First-principles data

formula & space group & system & functional & remark & result \\
\hline
4H-SiC & - & interstitial Na ($\mathrm{Na_{i}}$), dopant-favourable growth limit, μ_Na − μ_Na(elemental) = 0 eV & r2SCAN with HSE06 band edges & a lower state may be missing; not checked against measurements & formation energy with Fermi level at valence band top (charge +1) 3.91 eV; formation energy with Fermi level in mid gap 5.48 eV \\
alpha-GeTe & - & B-for-Te substitution (BTe), best-case growth conditions for incorporation, μ_B = -0.02 eV and μ_Te = -0.08 eV with the elemental standard states as zero & r2SCAN+rVV10 with HSE06 band edges & not checked against measurements & formation energy with Fermi level at valence band top (charge -3) 3.32 eV; formation energy with Fermi level in mid gap 2.24 eV \\
zinc-blende CdS & F$\bar{4}$3m, #216 & N-for-S substitution (NS), best-case growth conditions for incorporation, μ_N = -1.03 eV and μ_S = -1.61 eV with the elemental standard states as zero & r2SCAN with HSE06 band edges & not checked against measurements & formation energy with Fermi level at valence band top (charge +3) 2.68 eV; formation energy with Fermi level at valence band top (charge +2) 2.86 eV; formation energy with Fermi level at valence band top (charge 0) 3.65 eV; formation energy with Fermi level at valence band top (charge -1) 4.32 eV; formation energy with Fermi level in mid gap 3.27 eV \\
α-Al2O3 & R-3c & Sc on Al's site, in the growth that favours it most, with chemical potentials relative to the elements of -1.53 eV for Sc and -0.14 eV for Al & r2SCAN with HSE06 band edges & not checked against measurements & formation energy with Fermi level at valence band top (charge 0) 1.05 eV; formation energy with Fermi level at valence band top (charge -1) 8.83 eV; formation energy with Fermi level at valence band top (charge -2) 17.20 eV; formation energy with Fermi level at valence band top (charge -3) 26.05 eV; formation energy with Fermi level in mid gap 1.05 eV \\
wurtzite CdSe & - & Si-for-Se substitution (SiSe), best-case growth conditions for incorporation, μ_Si = 0 eV and μ_Se = -1.45 eV with the elemental standard states as zero & r2SCAN+rVV10 with HSE06 band edges & an unsure finite-size correction; not checked against measurements & formation energy with Fermi level at valence band top (charge +4) 1.08 eV \\
hexagonal La$_{2}$O$_{3}$ & - & Rh-for-La substitution (RhLa), best-case growth conditions for incorporation, μ_Rh = 0 eV and μ_La = -6.43 eV with the elemental standard states as zero & r2SCAN with HSE06 band edges & an unsure finite-size correction; not checked against measurements & formation energy with Fermi level at valence band top (charge +6) -3.46 eV \\
InAl7N8 & Cm & W on In's site, an ordered alloy, with chemical potentials relative to the elements of -1.09 eV for W and 0 eV for In & r2SCAN with HSE06 band edges & an unsure finite-size correction; not checked against measurements & formation energy with Fermi level at valence band top (charge +3) -4.21 eV \\
ferroelectric orthorhombic HfO$_{2}$ & - & Y-for-Hf substitution (YHf), best-case growth conditions for incorporation, μ_Y = -8.42 eV and μ_Hf = -9.15 eV with the elemental standard states as zero & r2SCAN with HSE06 band edges & not checked against measurements & formation energy with Fermi level at valence band top (charge +1) 1.65 eV; formation energy with Fermi level at valence band top (charge -1) 2.81 eV; formation energy with Fermi level in mid gap -0.23 eV \\
ZrO$_{2}$ & P4$_{2}$/nmc, #137 & S-for-O substitution (SO), best-case growth conditions for incorporation, μ_S = -1.92 eV and μ_O = -4.68 eV with the elemental standard states as zero & r2SCAN with HSE06 band edges & an unsure finite-size correction; not checked against measurements & formation energy with Fermi level at valence band top (charge +6) -12.15 eV \\
InP & - & Ag-for-In substitution (AgIn), best-case growth conditions for incorporation, μ_Ag = 0 eV and μ_In = -0.65 eV with the elemental standard states as zero & r2SCAN+rVV10 with HSE06 band edges & not checked against measurements & formation energy with Fermi level at valence band top (charge -2) 3.38 eV \\
2H-MoS2 & P63/mmc & B on S's site, in the growth that favours it most, with chemical potentials relative to the elements of -0.2 eV for B and -1 eV for S & r2SCAN+rVV10 with HSE06 band edges & not checked against measurements & formation energy with Fermi level at valence band top (charge -1) 3.47 eV; formation energy with Fermi level in mid gap 2.73 eV \\
rutile TiO$_{2}$ & - & B-for-Ti substitution (BTi), best-case growth conditions for incorporation, μ_B = -4.7 eV and μ_Ti = -7.76 eV with the elemental standard states as zero & r2SCAN with HSE06 band edges & not checked against measurements & formation energy with Fermi level at valence band top (charge +3) -0.02 eV; formation energy with Fermi level at valence band top (charge +2) 0.80 eV; formation energy with Fermi level at valence band top (charge +1) 2.37 eV; formation energy with Fermi level at valence band top (charge -1) 3.01 eV; formation energy with Fermi level in mid gap 1.32 eV \\